{"formula": "Ta2N", "sg": "P-3m1", "xc": "r2SCAN", "ρ_calc [g cm⁻³]": 15.58, "E_hull (compound itself excluded from the hull) [meV atom⁻¹]": 122, "cohesive energy [eV atom⁻¹]": 7.81, "DOS at the Fermi level [per eV per atom]": 0.37, "experimental value": "Ta2N (P63/mmc): cohesive energy = 7.98 eV per atom (atomization enthalpy at 298 K, thermochemical cycle); Ta2N (hexagonal): density = 15.8 g/cm³"}